Simulation summary

Formula & Symmetry & Functional & Remark & Result \\
\hline
YMoSe3 & C2/m & r2SCAN+rVV10 & - & site magnetic moment (max.) 0.89 μB; J_s 0.00 T \\
Cs2LiGaI6 & Imm2 & r2SCAN+rVV10 & - & enthalpy of formation -1.2 eV per atom \\
Ti4C3N & R-3m & r2SCAN+DMFT at 600 K with a fixed double counting & - & minimum of the magnetic-ion character at the VBM and at the CBM (DMFT, 0 if gapless or if the gap is set by a wide band) 0.00 % \\
TaMoO5 & C2/c & r2SCAN+U & the magnetic order is undecided & magnetic moment per atom 0.1 μ_B/atom \\
CoAlS3 & Pnma & DFT-r2SCAN & - & volume 19 Å³/atom \\
Mg2NbN3(312) & Cmcm & DFT-r2SCAN & - & surface energy γ 1.5 J/m2 \\
OsSbSe & P21/c & DD-r2SCANH with spin-orbit coupling & - & smallest vertical gap relative to the band gap E_g, both from DD-r2SCANH 0.21 eV \\
Sr6CoRuSi & P63/mmc & DFT-r2SCAN & - & enthalpy of formation -0.1 eV per atom \\
Zn3Fe2Al4Te12 & I-42m & HSE06+D3 & - & site magnetic moment (max.) 3.63 μB; J_s 0.00 T \\
ThZr3Pt4 & Cm & DFT-r2SCAN & - & K_0 159 GPa \\
Mg2MnSnO6 & P-1 & r2SCAN+U+rVV10 & the magnetic order is undecided & site magnetic moment (max.) 2.64 μB; J_s 0.00 T; magnetic energy difference ΔE = E_other − E_FM (lowest-energy other order) 0.0 meV per magnetic atom \\
V2SiO4(101) & Fddd & DFT-r2SCAN & - & surface energy γ 0.9 J/m2 \\